Simulation summary

Bi2NiO6 (space group P42/mnm) | r²SCAN+U | bulk modulus 154 GPa
B₄Cr₃ (space group #71), NM calculation | DFT-r2SCAN | bulk modulus 315 GPa